First-principles data

| crystal | system | method | remark | result |
|---|---|---|---|---|
| bare W(110) | ordered monolayer of the alcohol C12H26O (R-OH → RO* + ½ H2, R = dodecyl), 3.54 molecules per nm², 1 per cell | optB88-vdW on rev-vdW-DF2 geometries | this kind of calculation missed its lab check; such changes were mostly too negative; noisy by about 0.05 eV | overlayer-induced change in work function ΔW -2.09 eV |
| bare monoclinic HfO2(001) | ordered monolayer of the sulfonic acid C12H26O3S (R-SO3H → RSO3* + H*, R = dodecyl, H* on a surface anion), 3.79 molecules per nm², 1 per cell | rev-vdW-DF2 | this kind of calculation missed its lab check; such changes were mostly too negative | work function shift ΔΦ on coating (vacuum-level step, excluding band bending) -1.29 eV |
| bare Cu(100) surface | ordered monolayer of the amine C18H39N (R-NH2 → RNH2*, R = octadecyl), 5.26 molecules per nm², 2 per cell | rev-vdW-DF2 | this kind of calculation missed its lab check; such changes were mostly too negative; not every molecule is bonded to the surface | overlayer-induced change in work function ΔW -2.17 eV |
| bare Mo(110) surface | ordered monolayer of the thiol C6H6S (R-SH → RS* + ½ H2, R = phenyl), 4.09 molecules per nm², 2 per cell | optB88-vdW on rev-vdW-DF2 geometries | this kind of calculation missed its lab check; such changes were mostly too negative; noisy by about 0.05 eV | overlayer-induced change in work function ΔW -1.69 eV |
| bare (0001)-oriented α-Al2O3 substrate | ordered monolayer of the phosphonic acid C12H11O3P (R-PO(OH)2 → RPO3H* + H*, R = biphenyl-4-yl, H* on a surface anion), 3.41 molecules per nm², 2 per cell | r2SCAN+rVV10 on rev-vdW-DF2 geometries | this kind of calculation missed its lab check; such changes were mostly too negative; protons moved, so the layer isn't quite the equation's product; includes a rearrangement of the surface | work function shift ΔΦ on coating (vacuum-level step, excluding band bending) -1.16 eV |